DFT results

the gas-phase dissociative electron attachment e⁻ + SeCl(SMe) → SeCl⁻ + SMe
functional: CCSD(T)//ωB97X-D3(BJ)
remark: not checked against measurements
thermochemical reaction threshold ΔE(0 K): -0.02 eV

the gas-phase dissociative electron attachment e⁻ + TeO2Cl → TeOCl + O⁻
functional: B2GP-PLYP-D3(BJ)//ωB97X-D3(BJ)
remark: not checked against measurements
thermochemical reaction threshold ΔE(0 K): 0.85 eV

the gas-phase dissociative ionization e⁻ + MoOCl2 → MoCl2 + O⁺ + 2 e⁻
functional: PBE0-D3(BJ)//ωB97X-D3(BJ)
remark: not checked against measurements
thermochemical reaction threshold ΔE(0 K): 20.27 eV

gas-phase ion-pair dissociation e⁻ + ZrClI → ZrI⁺ + Cl⁻ + e⁻
functional: PBE0-D3(BJ)//ωB97X-D3(BJ)
remark: not checked against measurements
thermochemical reaction threshold ΔE(0 K): 8.22 eV

gas-phase ion-pair dissociation e⁻ + CF4 → CF3⁺ + F⁻ + e⁻
functional: PBE0-D3(BJ)//ωB97X-D3(BJ)
remark: not checked against measurements
thermochemical reaction threshold ΔE(0 K): 11.26 eV

the gas-phase dissociative electron attachment e⁻ + SiH2(OMe) → SiH2 + OCH3⁻
functional: CCSD(T)//ωB97X-D3(BJ)
remark: not checked against measurements
thermochemical reaction threshold ΔE(0 K): 2.18 eV

gas-phase dissociative ionization e⁻ + TiEtCl → TiEt⁺ (rearranged) + Cl + 2 e⁻
functional: r2SCAN-D4//ωB97X-D3(BJ)
remark: not checked against measurements
thermochemical reaction threshold ΔE(0 K): 11.16 eV

the gas-phase ion-pair formation e⁻ + CHFBrI → CHFI⁺ + Br⁻ + e⁻
functional: r2SCAN-D4//ωB97X-D3(BJ)
remark: not checked against measurements
thermochemical reaction threshold ΔE(0 K): 7.49 eV

polar dissociation of an isolated MoCl2(CO) molecule to MoCl2⁻ and CO⁺ by electron impact
functional: B2GP-PLYP-D3(BJ)//ωB97X-D3(BJ)
remark: not checked against measurements; a ground state's spin is unsure
thermochemical reaction threshold ΔE(0 K): 12.74 eV

dissociative ionization of gaseous Fe(C6H6) to Fe + C6H6⁺ + 2 e⁻ by electron impact
functional: B2GP-PLYP-D3(BJ)//ωB97X-D3(BJ)
remark: not checked against measurements
thermochemical reaction threshold ΔE(0 K): 9.32 eV

the gas-phase ion-pair formation e⁻ + Ir(CO)(CNMe) → Ir(CO)⁺ + CNMe⁻ (as loosely held pieces) + e⁻, CNMe: methyl isocyanide
functional: B2GP-PLYP-D3(BJ)//ωB97X-D3(BJ)
remark: not checked against measurements
thermochemical reaction threshold ΔE(0 K): 11.37 eV

the gas-phase dissociative ionization e⁻ + BMe → B + CH3⁺ + 2 e⁻
functional: CCSD(T)//ωB97X-D3(BJ)
remark: not checked against measurements
thermochemical reaction threshold ΔE(0 K): 13.69 eV

dissociative ionization of gas-phase RuI2(CO) by electron impact to give RuI(CO)⁺ + I + 2e⁻
functional: r2SCAN-D4//ωB97X-D3(BJ)
remark: not checked against measurements; includes a large, rough spin-orbit shift
thermochemical reaction threshold ΔE(0 K): 10.72 eV

the gas-phase dissociative ionization e⁻ + Si2 → Si⁺ + Si + 2 e⁻, parent molecule: disilicon
functional: PBE0-D3(BJ)//ωB97X-D3(BJ)
remark: not checked against measurements
thermochemical reaction threshold ΔE(0 K): 11.54 eV

the gas-phase dissociative ionization e⁻ + Ge(SH)3 → Ge(SH)2⁺ + SH + 2 e⁻
functional: r2SCAN-D4//ωB97X-D3(BJ)
remark: not checked against measurements
thermochemical reaction threshold ΔE(0 K): 10.29 eV

Cl⁻ production by DEA to gas-phase GaOCl with GaO as the neutral fragment
functional: B2GP-PLYP-D3(BJ)//ωB97X-D3(BJ)
remark: not checked against measurements
thermochemical reaction threshold ΔE(0 K): 0.38 eV